When rhombohedral Nb₂LiKS₆ [R3, #146] is calculated with GLLB-SC, the calculated bandgap is 2.24 eV.
When tetragonal MgB₂Se₄ [I4/m, #87] is calculated with GGA-PBEsol, the min. optical phonon freq. at Γ (imag. as negative) is 65.71 cm-1, the orientationally averaged electronic relative permittivity ε_r,∞ is 6.987 and the orientationally averaged refractive index in the long-wavelength limit is 2.643.
We ran rVV10 on monoclinic C₂H₄N₂Se₂ [P2₁/c, #14] and found that its calculated E_g^dir is 1.583 eV.
When cotunnite hafnium oxide [Pnma, #62] (under uniaxial strain of +2% in the [010] direction, other dimensions fixed) is calculated with r²SCAN, the mean nearest-neighbour distance is 2.124 angstrom, the min. Hf–1NN distance is 2.119 angstrom and the longest Hf–X distance (X = first-shell neighbor) is 2.599 angstrom.
When rhombohedral TaLaBa₂O₆ [R3̄, #148] is calculated with GGA-PBEsol (remark: doubtful: the cell's symmetry or starting geometry may have kept it from a lower structure), the calculated E_g^dir is 3.779 eV.
When hexagonal PuNaCO₅ [P6₃/mmc, #194] ((112̄0)-plane biaxial strain: +3.6%) is calculated with PBE0, the maximum local spin moment is 2.435 μB.
When Sc2InTe [R3m] is calculated with r²SCAN+rVV10 (remark: doubtful: it includes the strain energy of another functional's geometry), the ΔH_f is -0.76 eV per atom.
When trigonal Nb₄Pb₂Ba₃O₁₅ [P3m1, #156] is calculated with DD-PBE0, the calculated bandgap is 4.25 eV.